Task: estimate the ωB97M-V//r2SCAN+rVV10 result for the etch step (*As)(*AsCl)(*Cl)2InCl → the surface without it + InCl3(g) (InCl3 leaving; once the site has reacted with 3 Cl2) on clean (110) surface of InAs (1.57 nm² surface cell) (remark: not checked against measurements; the products lie above the transition state; the saddle covers only part of the step).
Answer: barrier height 0.70 eV and overall energy barrier, desorption included (largest energy rise from any state to any later state) 1.79 eV

Task: estimate the r2SCAN+rVV10 result for the reaction Ge-H* + ZrCl4 → Ge-Cl* + ZrHCl3 (ligand's swap with surface hydrogen) on Ge(100)-(2×1), with one H on each dimer atom (1.28 nm² cell) (remark: not checked against measurements).
Answer: transition-state energy relative to the adsorbed state 1.22 eV, ETS − E(separated reactants) 0.65 eV, Ea,rev (from adsorbed products) 0.13 eV and overall activation energy, largest rise from any state to a later one, with desorption included 1.95 eV

Q: What does r2SCAN on r2SCAN+rVV10 geometries give for the reaction Nb-O + CH3OH → Nb-OCH3 + H-O of one molecule with one Nb-O bond in a-Nb2O5 (single typical site: bond length 2.05 Å, Nb under attack with 7 O neighbors, departing O with 2 Nb neighbors and a bond angle of 110°) (remark: barely checked against measurements; a learned potential made the glass; other bonds change too; probably about 0.2 eV too low, to judge by coupled cluster on molecules; the search is unsure in glasses with a metal; includes the molecule's move from another atom, where it may react more easily; the attacked bond doesn't fully break)?
A: The reaction barrier measured from the molecule's most stable state beside the bond is 1.36 eV.

Task: estimate the rev-vdW-DF2//r2SCAN+rVV10 result for the reaction CH3* + H* → CH4(g) (recombinative desorption) at two neighbouring top atoms (N-CH3 and N-H) on (000-1) surface of InN, hydrogen-terminated away from the reaction site (θ(H) = 3/4, in-plane cell area 1.30 nm²) (remark: r2SCAN+rVV10 missed its lab check on barriers; a higher saddle may lie on the way; a spin crossing wasn't calculated; its electronic state is in doubt; the saddle covers only part of the step).
Answer: forward activation energy 3.84 eV and Ea,rev (from adsorbed products) 0.31 eV

Task: estimate the HSE06-D3(BJ)//r2SCAN+rVV10 result for the reaction O-SiH2Me* + NH3 → O-SiHMe(NH2)* + H2 (co-reactant's ligand exchange; following O-H* + SiH3Me → O-SiH2Me* + H2; the grafted Si is bonded to one O of the surface) on (101)-oriented alpha-cristobalite SiO2 with a silanol number of 4.9 OH/nm2 (all single silanols) (1.63 nm² supercell) (remark: r2SCAN+rVV10 missed its lab check on barriers; a higher saddle may lie on the way).
Answer: transition-state energy above the adsorbed reactants 1.36 eV, barrier height measured from the separated reactants 0.61 eV and activation barrier for the reverse reaction, starting from the adsorbed products 1.53 eV

Task: estimate the r2SCAN+rVV10 result for the reaction Si-H* + Al(iBu)3 → Si-Al(iBu)2* + isobutane (ligand exchange on a hydrogen-ended surface) on Si(100)-2×1 slab with the dangling bond of every dimer atom saturated by one H (1.18 nm² supercell) (remark: not checked against measurements; crowded by its periodic images).
Answer: transition-state energy above the adsorbed reactants 0.90 eV, barrier height measured from the separated reactants 0.05 eV, activation barrier for the reverse reaction, starting from the adsorbed products 1.33 eV and overall activation energy (maximum energy increase from any state to any later state, including desorption) 0.90 eV

Task: estimate the RPBE//r2SCAN+rVV10 result for the reaction N2H4 → NH2* + NH2* (dissociative adsorption) on Cu(100) surface, no adsorbates or surface termination groups (1.01 nm² surface cell) (remark: r2SCAN+rVV10 missed its lab check on barriers).
Answer: transition-state energy relative to the adsorbed state 0.77 eV, ETS − E(separated reactants) 0.56 eV and reverse activation energy 2.04 eV

Task: estimate the r2SCAN+rVV10 result for the reaction O-H* + SiH2(NEt2)2 → O-SiH2(NEt2)* + HNEt2 (first ligand exchange) on chlorinated α-Al2O3(0001), with 5.1 terminal Cl and 5.1 bridging OH per nm² (1.37 nm² surface cell) (remark: this method missed its lab check on barriers).
Answer: activation energy from an intermediate 2.23 eV, ETS − E(separated reactants) 0.38 eV and reverse barrier from an intermediate 2.39 eV

Task: estimate the rev-vdW-DF2//r2SCAN+rVV10 result for the reaction NH3(g) + CH3* → NH2* + CH4(g) (exchange with a surface group; the molecule's H atom bonds to the surface group's C atom, and the rest of the molecule stays on the surface) at a surface Ga atom on clean GaN(10-10) but for one In atom in the closest like top site not directly bonded to the site (co-adsorbed H on an adjacent N, slab supercell with 1.32 nm² surface area per side) (remark: not checked against measurements; a higher saddle may lie on the way; the barrier may be largely the molecule's release from another site; the saddle may be that of another motion).
Answer: transition-state energy relative to the adsorbed state 1.44 eV, ETS − E(separated reactants) -0.06 eV and reverse barrier from an intermediate 1.31 eV

Q: What does rev-vdW-DF2//r2SCAN+rVV10 give for the ligand transfer F* + In(CH3)3 → CH3* + InF(CH3)2, which hands CH3 to a top Zr atom (originally bonded to 6 F) on β-ZrF4 (-111) facet (1.80 nm² surface cell) (remark: r2SCAN+rVV10 missed its lab check on barriers; a higher saddle may lie on the way; a ligand has nearly transferred in the adsorbed state; a lower path may exist; the barrier may be largely the molecule's release from another site; the saddle may be that of another motion)?
A: The ΔE‡ relative to the adsorbed state is 0.53 eV.

Task: estimate the PBE0-D3(BJ) on r2SCAN+rVV10 geometries result for the reaction Al-O + NH3 → Al-NH2 + H-O of one molecule with one Al-O bond in a-Al3O3N (one site chosen for a low TS energy: bond length 1.98 Å, Al under attack bound to 4 O and 1 N, departing O bound to 3 Al at 89° and 138° from the bond) (remark: barely checked against measurements; a learned potential made the glass; other bonds change too; probably about 0.2 eV too low, to judge by coupled cluster on molecules; the search is unsure in glasses with a metal; includes the molecule's move from another atom, where it may react more easily; the attacked bond doesn't fully break; a higher saddle may lie on the way).
Answer: reaction barrier measured from the molecule's most stable state beside the bond 0.55 eV

Task: estimate the HSE06-D3(BJ)//r2SCAN+rVV10 result for the reaction Fe(CO)5 → Fe(CO)4* + CO (neutral ligand's displacement) on β-Si3N4(0001) with 6.0 NH2 and 6.0 NH per nm² (1.50 nm² cell) (remark: not checked against measurements).
Answer: transition-state energy relative to the adsorbed state 1.61 eV, ETS − E(separated reactants) 1.12 eV, Ea,rev (from adsorbed products) 0.73 eV and overall activation energy, largest rise from any state to a later one, with desorption included 1.61 eV

Q: What does rev-vdW-DF2 on r2SCAN+rVV10 geometries give for the reaction Ge-Se + H2O → Ge-OH + H-Se of one molecule with one Ge-Se bond in amorphous GeSe (mean over 2 typical bonds) (remark: barely checked against measurements; a learned potential made the glass; probably about 0.2 eV too low, to judge by coupled cluster on molecules; many such bonds gave no path; at some sites it includes the molecule's move from another atom, where it may react more easily)?
A: The reaction barrier measured from the molecule's most stable state beside the bond is 1.26 eV.

Task: estimate the rev-vdW-DF2//r2SCAN+rVV10 result for the etch step *Ti + *OH + HCl(g) → *Ti-Cl + H2O(g) (HCl turning OH into H2O) on hydroxylated anatase TiO2(001) carrying 4.7 singly coordinated OH per nm² (1.28 nm² surface cell) (remark: not checked against measurements).
Answer: ΔE‡ relative to the adsorbed state 0.50 eV, ETS − E_separated reactants 0.00 eV and reverse activation barrier relative to the adsorbed products 0.36 eV

Q: What does r2SCAN+rVV10 give for the ligand transfer O* + COF2 → O-COF* + F*, which hands F to a top Y atom (originally bonded to 5 O) on adsorbate-free Y2O3(111) (bixbyite) (1.94 nm² surface cell) (remark: not checked against measurements; a higher saddle may lie on the way; the saddle covers only a later part of the step)?
A: The ΔE‡ relative to the adsorbed state is 0.79 eV and the ETS − E_separated reactants is -1.51 eV.

Task: estimate the rev-vdW-DF2 on r2SCAN+rVV10 geometries result for the reaction Si-O + CH3OH → Si-OCH3 + H-O of one molecule with one Si-O bond in a-HfSiO4 (averaged over 3 representative bonds) (remark: barely checked against measurements; a learned potential made the glass; probably about 0.2 eV too low, to judge by coupled cluster on molecules; the search is unsure in glasses with a metal; at some sites the attacked bond doesn't fully break; at some sites a higher saddle may lie on the way; at some sites it includes the molecule's move from another atom, where it may react more easily).
Answer: reaction barrier measured from the molecule's most stable state beside the bond 1.51 eV

Task: estimate the rev-vdW-DF2//r2SCAN+rVV10 result for the reaction NH3(g) + CH3* → NH2* + CH4(g) (exchange with a surface group; the molecule's H atom bonds to the surface group's C atom, and the rest of the molecule stays on the surface) at a surface Ga atom on GaN (10-10) surface, otherwise clean (co-adsorbed H on an adjacent N, slab supercell with 1.32 nm² surface area per side) (remark: not checked against measurements; a higher saddle may lie on the way; the barrier may be largely the molecule's release from another site; the saddle covers only a later part of the step).
Answer: transition-state energy relative to the adsorbed state 1.47 eV and ETS − E(separated reactants) -0.06 eV

Q: What does rev-vdW-DF2//r2SCAN+rVV10 give for the etch step (*Ge)2(*SiCl)GeCl → (*Ge)2GeCl2 + *Si (Cl moving from its neighbour; once the site has reacted with 1 Cl2) on bare Si0.5Ge0.5(100) with buckled dimers (p(2×2)) (1.22 nm² surface cell) (remark: r2SCAN+rVV10 missed its lab check on barriers; one random arrangement of the alloy)?
A: The reaction barrier height is 1.76 eV.

Q: What does RPBE//r2SCAN+rVV10 give for the ligand transfer F* + SiHCl(CH3)2 → H* + SiFCl(CH3)2, which hands H to a top In atom (originally bonded to 6 F) on InF3(01-12) surface (1.17 nm² surface cell) (remark: r2SCAN+rVV10 missed its lab check on barriers; other bonds change too)?
A: The ΔE‡ relative to the adsorbed state is 0.28 eV, the ETS − E_separated reactants is 0.50 eV, the reverse activation barrier relative to the adsorbed products is 0.82 eV and the overall energy barrier, desorption included (largest energy rise from any state to any later state) is 0.50 eV.

Task: estimate the r2SCAN+rVV10 result for the reaction O-TaCl4* + H2O → O-TaCl3(OH)* + HCl (co-reactant's ligand exchange; following O-H* + TaCl5 → O-TaCl4* + HCl; the grafted Ta is bonded to two O of the surface) on hydroxylated HfO2(001) of the monoclinic phase, with 7.6 bridging OH groups per nm² (1.06 nm² supercell) (remark: this method missed its lab check on barriers; a higher saddle may lie on the way; the barrier may be largely the molecule's release from another site).
Answer: transition-state energy above the adsorbed reactants 1.25 eV, barrier height measured from the separated reactants -0.01 eV and reverse barrier from an intermediate 0.45 eV

Task: estimate the rev-vdW-DF2//r2SCAN+rVV10 result for the ligand transfer F* + HBr → Br* + HF, which hands Br to a top Al atom (originally bonded to 5 F) on α-AlF3(01-12) at its fivefold site (1.92 nm² cell) (remark: r2SCAN+rVV10 missed its lab check on barriers; no saddle was found; the ligand ends on another atom).
Answer: ΔE‡ relative to the adsorbed state 1.23 eV

Task: estimate the RPBE//r2SCAN+rVV10 result for the ligand transfer F* + Al(C2H5)3 → C2H5* + AlF(C2H5)2, which hands C2H5 to a top Al atom (originally bonded to 4 F and 2 O) on amorphous AlOF (1.39 nm² surface cell) (remark: r2SCAN+rVV10 missed its lab check on barriers; a higher saddle may lie on the way; a lower path may exist; one site of one small amorphous model; the saddle may be that of another motion; the starting site has a lower form).
Answer: ΔE‡ relative to the adsorbed state 1.51 eV, ETS − E_separated reactants 1.85 eV and reverse activation barrier relative to the adsorbed products 1.69 eV

Task: estimate the RPBE//r2SCAN+rVV10 result for the reaction SiH4 → SiH3* + H* (dissociative adsorption) on bare Au(111) (1.16 nm² cell) (remark: r2SCAN+rVV10 missed its lab check on barriers).
Answer: transition-state energy relative to the adsorbed state 0.81 eV, ETS − E(separated reactants) 1.05 eV, reverse activation energy 0.53 eV and overall energy barrier (largest rise from any state to a later one) 1.05 eV

Q: What does rev-vdW-DF2 on r2SCAN+rVV10 geometries give for the reaction Si-O + H2O → Si-OH + H-O of one molecule with one Si-O bond in a-TiSi2O6 (single representative site, bond length 1.61 Å, bond angle 139° at the leaving O, nearest neighbors 4 O for the attacked Si and 1 Si and 1 Ti for the leaving O) (remark: barely checked against measurements; a learned potential made the glass; other bonds change too; probably about 0.2 eV too low, to judge by coupled cluster on molecules; the search is unsure in glasses with a metal; the attacked bond doesn't fully break; a higher saddle may lie on the way)?
A: The reaction barrier measured from the molecule's most stable state beside the bond is 1.27 eV.